CaAg4Ge2 (space group No. 65)
functional: r2SCAN meta-GGA
absorption of a small sphere in water (400 to 700 nm): 22 μm²/μm³
absorption of a small sphere in water (700 to 1350 nm): 7.3 μm²/μm³

Sr2PdIn3 (space group No. 194)
functional: r2SCAN meta-GGA
absorption of a small sphere in water (400 to 700 nm): 20 μm²/μm³
absorption of a small sphere in water (700 to 1350 nm): 6.4 μm²/μm³

Ni6SiB2 (space group No. 71)
functional: r2SCAN meta-GGA
absorption of a small sphere in water (400 to 700 nm): 20 μm²/μm³
absorption of a small sphere in water (700 to 1350 nm): 5.0 μm²/μm³

Li5Au5Ge2 (space group R-3m)
functional: r2SCAN meta-GGA
absorption of a small sphere in water (400 to 700 nm): 20 μm²/μm³
absorption of a small sphere in water (700 to 1350 nm): 5.4 μm²/μm³

Ca2Ni3AlAs4 (space group No. 115)
functional: r2SCAN meta-GGA
absorption of a small sphere in water (400 to 700 nm): 14 μm²/μm³
absorption of a small sphere in water (700 to 1350 nm): 9.5 μm²/μm³

Ba2Pd5P (space group No. 107)
functional: r2SCAN meta-GGA
absorption of a small sphere in water (400 to 700 nm): 16 μm²/μm³
absorption of a small sphere in water (700 to 1350 nm): 6.7 μm²/μm³

PdAuGa4 (space group No. 123)
functional: r2SCAN meta-GGA
absorption of a small sphere in water (400 to 700 nm): 14 μm²/μm³
absorption of a small sphere in water (700 to 1350 nm): 2.8 μm²/μm³

NbNiZn (space group No. 194)
functional: r2SCAN meta-GGA
absorption of a small sphere in water (400 to 700 nm): 11 μm²/μm³
absorption of a small sphere in water (700 to 1350 nm): 2.9 μm²/μm³

Pt2Bi2Te (space group No. 11)
functional: r²SCAN+rVV10
absorption of a small sphere in water (400 to 700 nm): 14 μm²/μm³
absorption of a small sphere in water (700 to 1350 nm): 4.6 μm²/μm³

Sc3Ru3Ge2P (space group No. 189)
functional: r2SCAN meta-GGA
absorption of a small sphere in water (400 to 700 nm): 11 μm²/μm³
absorption of a small sphere in water (700 to 1350 nm): 4.3 μm²/μm³

LaAu2As2 (space group No. 139)
functional: r2SCAN meta-GGA
absorption of a small sphere in water (400 to 700 nm): 13 μm²/μm³
absorption of a small sphere in water (700 to 1350 nm): 5.1 μm²/μm³

Fe6CoRh (space group Cmmm)
functional: r2SCAN meta-GGA
absorption of a small sphere in water (400 to 700 nm): 13 μm²/μm³
absorption of a small sphere in water (700 to 1350 nm): 5.5 μm²/μm³

La2ZnGa (space group No. 123)
functional: r2SCAN meta-GGA
absorption of a small sphere in water (400 to 700 nm): 17 μm²/μm³
absorption of a small sphere in water (700 to 1350 nm): 3.8 μm²/μm³

Zn2Ga (space group No. 62)
functional: r2SCAN meta-GGA
absorption of a small sphere in water (400 to 700 nm): 5.8 μm²/μm³
absorption of a small sphere in water (700 to 1350 nm): 2.9 μm²/μm³

MgTiRhPd (space group No. 216)
functional: r2SCAN meta-GGA
absorption of a small sphere in water (400 to 700 nm): 14 μm²/μm³
absorption of a small sphere in water (700 to 1350 nm): 6.8 μm²/μm³

Li4Pt2CdZn (space group P-4m2)
functional: r2SCAN meta-GGA
absorption of a small sphere in water (400 to 700 nm): 24 μm²/μm³
absorption of a small sphere in water (700 to 1350 nm): 3.5 μm²/μm³